MgSrBaB2S6 [Cm], +1% biaxial strain in the (100) plane by DFT-PBEsol (remark: without LO-TO splitting) => top zone-centre optical mode 855 cm⁻¹
SnSi3Ge6 [Cm], +2.25% shear strain between [010] and [100] by DFT-HSE06 => calculated direct band gap 1.178 eV, strain energy per atom 1.578 meV per atom, shear component of the stress tensor 0.974 GPa
LaTi2GaC [P4/mmm] by SCAN+rVV10 => formation energy per atom -0.29 eV/atom
In2SeS [Cm], +2% uniaxial strain along [010] by MACE-MPA-0+D3(BJ) (machine-learned potential) => atomic volume 25.1 Å^3/atom
Nb3W5 [Pm] by DFT-HSE06 => calculated band-gap energy 0.00 eV
BiCdMgK3O6 [C2], on the lattice of K3MgCoBiO6 by DFT-PBEsol (remark: without LO-TO splitting) => top zone-centre optical mode 541 cm⁻¹
GaFeMn2 [F-43m], -3% biaxial strain in the (001) plane, other dimensions held by revTPSS (remark: doubtful) => density of states N(E) averaged over approximately EF ± 0.2 eV 0.817 states/eV per atom, average band velocity magnitude at EF 1.583 10⁵ m/s, near-EF spin polarization 91.57 %, highest spin moment of any atom 2.895 μ_B
CoFeMn2Ba2P4 [C222] by PET-OMat-S (machine-learned potential) => formation energy per atom -0.82 eV/atom
stannite SnHgCu2S4 by DFT-PBEsol => atomic volume 20.8 Å^3/atom
Au2CaBaP2 [P-3m1], on the lattice of BaCaAg2P2 by M05 => calculated direct band gap 1.006 eV
Sc2As [P4/nmm] by r2SCAN+rVV10 => atomic volume 19.7 Å^3/atom
CsHS [P21/m], -0.5% biaxial strain in the (010) plane by DFT-r2SCAN (remark: without LO-TO splitting) => top zone-centre optical mode 2662 cm⁻¹
ScZn2Si [P4/mmm] by DFT (LDA) (remark: without LO-TO splitting) => top zone-centre optical mode 352 cm⁻¹
CoIrW2 [I4/mmm] by AM05 => density of states N(E) averaged over approximately EF ± 0.2 eV 0.503 states/eV per atom, average band velocity magnitude at EF 6.237 10⁵ m/s
CdGeAs2 [P-4m2] by DFT-PBEsol => atomic volume 25.2 Å^3/atom
VNb2TaC4 [P3m1], on the lattice of TaNb2SiC4 by DFT-HSE06 => density of states N(E) averaged over approximately EF ± 0.2 eV 0.275 states/eV per atom